## Ca in the Σ5 (001) twist grain boundary of BCC Mo, 1 solute atom per 0.99 nm²
DFT (r2SCAN) results
remark: not checked against measurements
free-surface segregation energy from a substitutional site in bulk Mo (negative if bound) (solute left where the cleavage finds it): -3.97 eV